DFT results

With MS2, we obtain for tetragonal Li₂TaAsO₆ in #83 (at the lattice parameters of Li₂TaNbO₆) (remark: doubtful) a hole effective mass (harmonic mean over directions) of 1.854 m_e. With DFT (PBE), we obtain for KFeSe2 in C2/c (+1.5% biaxial strain in the (001) plane) (remark: not the ground state) a longest K bond length in the first coordination shell of 3.635 Å and an ε_zz (z normal to the (001) plane) of -0.594 %. With r2SCAN+rVV10, we obtain for ScGaSe2Te in R3m a formation energy per atom of -1.08 eV per atom. With DFT (PBEsol), we obtain for orthorhombic InGa₆Sb₇ in #44 (+1.5% uniaxial deformation along [010]) a strain-induced change in total energy of 1.501 meV/atom and a uniaxial stress (+ tensile, − compressive) of 1.129 GPa.